First-principles data

| Compound | Symmetry | Case | Method | Remark | Result |
|---|---|---|---|---|---|
| FeMn<sub>5</sub> | #65 | - | r2SCAN | doubtful: the run may have ended in a false, metastable or unconverged electronic or spin state | spin polarisation near the Fermi level -45.83 %; shear modulus (Hill average) 49.81 GPa; Young's modulus (Hill average) 125.3 GPa; largest spin moment on one atom 3.864 μB |
| Cu4Pd3Sn3 | P3m1 | - | PBEsol | - | formation energy -0.01 eV/atom |
| Fe<sub>5</sub>BGe<sub>2</sub> | #140 | on the lattice of Fe5BSi2 | PBEsol | - | magnetic moment 1.01 μB/atom |
| Sn<sub>3</sub>Te<sub>4</sub> | #166 | - | r2SCAN+rVV10 | - | volume 32.9 Å³/atom |
| Cu<sub>3</sub>Pt<sub>2</sub>Ir | #47 | on the lattice of CoPt2Cu3 | HSE12s | - | computed band gap 0.00 eV |
| Ni<sub>3</sub>W | #194 | +2.4% biaxial strain in the (11-20) plane | MEAM (force field) | - | volume 12.1 Å³/atom |
| Sr<sub>3</sub>AsClBr<sub>2</sub> | #123 | +1% biaxial strain in the (001) plane | MACE-MPA-0 (machine-learned potential) | - | energy relative to the unstrained cell 1.762 meV/atom; mean in-plane stress, positive in tension 0.789 GPa |
| CoAg<sub>2</sub>Mo | #63 | - | PBEsol | - | volume 14.8 Å³/atom |
| CoLi<sub>3</sub>C<sub>4</sub> | #71 | - | HSE06 | - | formation energy 0.17 eV/atom |
| Sc<sub>2</sub>SbSe | #59 | - | OFR2 | - | density of states within about 0.2 eV of the Fermi level 0.465 states/eV per atom |
| SnGe3Se3Te | Amm2 | -1% biaxial strain in the (100) plane | r2SCAN | - | computed smallest direct gap 0.485 eV |
| CsGeN | #129 | - | HSE06 | - | computed smallest direct gap 3.588 eV; hole mass (harmonic mean over directions) 2.377 m_e |
| NiAg | Pmma | - | r2SCAN | - | magnetic moment 0.28 μB/atom |
| Sn3P2Se6 | P-3 | on the lattice of Sn3As2Se6 | HSE06 | - | computed smallest direct gap 1.247 eV |
| MoV<sub>2</sub>Ge | #40 | on the lattice of V2MoSi | PBEsol | - | reflectance at 589 nm 61.65 %; refractive index at 589 nm 4.354; extinction coefficient at 589 nm 4.092; refractive index at 193 nm 1.668; extinction coefficient at 193 nm 2.509 |
| RaZn2P2 | P-3m1 | - | TM | - | electron effective mass 0.35 m_e |